First-principles data

crystal  symmetry  method  result
AlW  #129  LDA  average DOS within approximately ±0.2 eV of the Fermi level 0.476 states/eV per atom; Fermi velocity averaged over the Fermi surface 4.587 10⁵ m/s
MgCuAl  Imma  r2SCAN+SOC  average DOS within approximately ±0.2 eV of the Fermi level 0.217 states/eV per atom
Rh  -  LDA  average DOS within approximately ±0.2 eV of the Fermi level 1.229 states/eV per atom; Fermi velocity averaged over the Fermi surface 6.384 10⁵ m/s
ZrTi2Ag  P4/mmm  LDA  average DOS within approximately ±0.2 eV of the Fermi level 0.851 states/eV per atom; Fermi velocity averaged over the Fermi surface 2.527 10⁵ m/s